Computed values

formula  symmetry  case  method  remark  result
Cd$_2$WMoO$_8$  P2  [001] axis strained uniaxially by -1.2%  DFT-PBEsol  -  energy relative to the unstrained cell 0.975 meV/atom; uniaxial stress, positive in tension -1.743 GPa
Ta2O5  Cm  +4.5% uniaxial strain along [001], other dimensions held  MACE-MPA-0+D3(BJ) (machine-learned potential)  -  energy relative to the unstrained cell 25.03 meV/atom; uniaxial stress, positive in tension 13.00 GPa
CuAu-ordered Ga$_2$AsP  -  +3% biaxial strain parallel to (001)  DFT-PBEsol  -  energy relative to the unstrained cell 14.25 meV/atom; mean in-plane stress, positive in tension 3.386 GPa
Zn3S2Se  P3m1  +2.4% biaxial strain in the (0001) plane  DFT-PBEsol  -  energy relative to the unstrained cell 10.10 meV/atom; mean in-plane stress, positive in tension 3.347 GPa
CdHgZnS3  P3m1  -2.4% biaxial strain in the (0001) plane  SevenNet-0 (machine-learned potential)  -  energy relative to the unstrained cell 8.375 meV/atom; mean in-plane stress, positive in tension -2.331 GPa
Mg$_2$SnGeO$_6$  R3  -2% biaxial strain parallel to (11$\bar{2}$0)  rigid-ion Morse (force field)  -  energy relative to the unstrained cell 10.14 meV/atom; mean in-plane stress, positive in tension -8.046 GPa
In$_3$AlAs$_4$  Cm  [100] axis strained uniaxially by +1%  DFT-PBE  -  energy relative to the unstrained cell 0.654 meV/atom; uniaxial stress, positive in tension 0.871 GPa
GaAlN$_2$O$_8$  C2  +0.8% biaxial strain parallel to (001)  SevenNet-0 (machine-learned potential)  -  energy relative to the unstrained cell 0.216 meV/atom; mean in-plane stress, positive in tension 0.370 GPa
CdZnO$_2$  P3m1  -2.25% biaxial strain parallel to (0001)  PET-OMAD-S (machine-learned potential)  -  energy relative to the unstrained cell 6.266 meV/atom; mean in-plane stress, positive in tension -3.166 GPa
SnPbSi$_2$Ge$_4$  I$\bar{4}$  -1% biaxial strain parallel to (001)  DFT-r2SCAN  -  energy relative to the unstrained cell 1.909 meV/atom; mean in-plane stress, positive in tension -1.143 GPa
Mo$_3$WTe$_8$  Imm2  (010) biaxial strain, ε$_∥$ = +2%, ε$_⊥$ = 0  r²SCAN+rVV10  doubtful: two programs disagree under rev-vdW-DF2  energy relative to the unstrained cell 9.628 meV/atom
B1 LaSb  -  -1% biaxial strain parallel to (001)  vdW-DF2  -  energy relative to the unstrained cell 2.665 meV/atom; mean in-plane stress, positive in tension -1.105 GPa
SiO$_2$  I4/mmm  +1% biaxial strain parallel to (001)  DFT-r2SCAN  -  energy relative to the unstrained cell 1.780 meV/atom; mean in-plane stress, positive in tension 1.845 GPa
calcite-type GaBO$_3$  -  (0001) biaxial strain, ε$_∥$ = +3%, ε$_⊥$ = 0  DFT-PBEsol  -  energy relative to the unstrained cell 25.39 meV/atom; mean in-plane stress, positive in tension 15.20 GPa
In$_3$GaAl$_2$Sb$_6$  P3m1  -1.5% biaxial strain parallel to (11$\bar{2}$0)  PET-OMat-S (machine-learned potential)  -  energy relative to the unstrained cell 3.891 meV/atom; mean in-plane stress, positive in tension -1.258 GPa
GaAlNP  P3m1  +1.2% uniaxial strain along [11-20]  PET-OMat-S (machine-learned potential)  -  energy relative to the unstrained cell 0.908 meV/atom; uniaxial stress, positive in tension 1.538 GPa